First-principles data

With rev-vdW-DF2, we obtain for Lu$_{2}$S$_{3}$ (#166) a median energy of the optical transitions of 5.363 eV.